formula, space group, case, theory, remark, result
monoclinic hafnium oxide, P21/c, "Mg at the Hf position next to W at the Hf position, charge 0, atom: O with 1 W at 1.82 Å, 1 Hf at 2.16 Å and 1 Mg at 2.38 Å, 1.8 Å from the defect", HSE06 ΔSCF on r2SCAN geometries, such values missed their lab check, O 1s binding energy shift with respect to the corresponding site in the pristine bulk 0.69 eV; O 1s core-level shift with respect to the site-averaged pristine bulk value 0.43 eV
In-Ga-O in the amorphous phase (In:Ga at. ratio 1:5), -, "O atom (neighbours Ga at 1.86 Å (which has 4 O), Ga at 1.92 Å (5 O), In at 2.12 Å (5 O); 3.59 Å from the defect) at an O vacancy (charge 0; the missing O was bonded to 1 In and 2 Ga; nearest metals Ga at 1.5 Å, In at 1.8 Å, Ga at 2.3 Å, Ga at 3.2 Å and Ga at 3.4 Å)", LAK ΔSCF on r2SCAN geometries, not checked against measurements; a learned potential made the glass, XPS chemical shift ΔEb of the O 1s level relative to its mean in the defect-free film -0.15 eV
Ga-Zn-O in the amorphous phase (Ga:Zn at. ratio 5:1), -, "O atom (neighbours Ga at 1.83 Å (which has 4 O), Ga at 1.93 Å (5 O), Ga at 1.94 Å (5 O)), non-defective cell, melt-quench realization 8", HSE06 ΔSCF on r2SCAN geometries, not checked against measurements; a learned potential made the glass, XPS chemical shift ΔEb of the O 1s level relative to its mean in the defect-free film -0.32 eV
clean monoclinic ZrO2(-111) slab, -, "O atom (bonded to C and Si, and to Zr of the surface; one of 3 alike) of intact adsorbed Si(OEt)4, coverage = 0.75/nm2", r2SCAN ΔSCF on r2SCAN+rVV10 geometries, not checked against measurements, ΔBE(O 1s) vs. O bonded to C and Si in TEOS(g) 0.01 eV; initial-state part of the O 1s shift (relative to O bonded to C and Si in gaseous Si(OEt)4) 1.58 eV; final-state (screening) part of the O 1s shift (relative to O bonded to C and Si in gaseous Si(OEt)4) -1.57 eV
a-HfO2/a-SiO2 stack, -, O atom (bonded to 3 Hf at 2.01 to 2.10 Å; 3.1 Å from the defect's centre; 2.7 Å into the amorphous HfO2 from the interface) at an O vacancy with added 2 H (charge -2; 1.1 Å into the amorphous HfO2 from the interface) in a stack, PBEsol ΔSCF on HSE06 geometries, atoms' shifts narrowly missed their lab check; one small model of the interface, "ΔBE (O 1s, same atom, with defect minus without) -0.68 eV; ΔEB^initial(O 1s) vs. the same atom without the defect -0.65 eV; final-state contribution to the O 1s core-level shift relative to the same atom without the defect -0.03 eV"
"F/Si(100)-(2×1) (1 ML, one F per dimer atom)", -, "O atom (in CO2; bonded to C, and to Si of the surface) of reacted CO2 (inserted into a surface Si-Si bond), coverage = 0.85/nm2", PBEsol ΔSCF on r2SCAN+rVV10 geometries, not checked against measurements; other products may be lower, "EB(O 1s) − EB(O 1s, O bonded to C in CO2 gas) -3.04 eV"